We ran GAM on the (110) surface of Nb2VMo [Fm-3m] (4.5 Å film) (remark: doubtful: it includes the strain energy of another functional's geometry) and found that its surface energy σ is 2.92 J m-2.
We ran HSE06 on Bi on the Ge site (Bi(Ge)) in copper germanium sulphide (Cu₂GeS₃) [Imm2, orthorhombic] (1 of 5 replaced) and found that its density of electronic states g(E) within roughly 0.4 eV on either side of the Fermi level is 0.235 states/eV per atom.
We ran HISS on Cu on the Rh site (Cu(Rh)) in Nb-Rh compound NbRh₃ [Pm3̄m, cubic] (dopant: Cu, 8.33%) and found that its density of electronic states g(E) within roughly 0.4 eV on either side of the Fermi level is 0.425 states/eV per atom.
When UCuAs2 [P4/nmm] is calculated with LDA (remark: doubtful: it includes the strain energy of another functional's geometry), the enthalpy of formation is -0.40 eV per atom.
When ordered Cs₀.₅Rb₀.₅NaCuP [Pm, monoclinic] is calculated with PBEsol (remark: doubtful), the mean clamped-ion dielectric constant is 8.115 and the long-wavelength index of refraction (isotropic average) is 2.849.
When BaMg2AuAg [I4mm] is calculated with r2SCAN, the a-axis length is 4.495 Å and the c lattice constant is 12.79 Å.
When an ultrathin sheet of SnAsSe₃ [R3m, rhombohedral] (layer count 1) is calculated with r2SCAN+D3(BJ), the enthalpy of formation is -0.17 eV per atom.
When Sb on the Ni site (Sb(Ni)) in L12 Ni₃Ge (dopant: Sb, 8.33%) is calculated with LDA, the density of electronic states g(E) within roughly 0.4 eV on either side of the Fermi level is 0.723 states/eV per atom.
When Co on the Pt site (Co(Pt)) in Ba-Pt-Ni compound Ba₆PtNi [P3̄1c, trigonal] (1 of 4 replaced) is calculated with PBEsol, the energy of substitution is 2.92 eV.
We ran PBEsol on LaY4Al2 [R-3m] and found that its volume is 27.1 Å³/atom.
When the Pd-Zn compound Pd₅Zn [P6̄2m, hexagonal] is calculated with PBEsol, the lowest optical phonon frequency at Γ (imaginary shown as negative) is 92.88 cm⁻¹.
We ran SevenNet-l3i5 (machine-learned potential) on TaCoNi2 [I-4m2] and found that its lowest optical phonon frequency at Γ (imaginary shown as negative) is 137.5 cm⁻¹.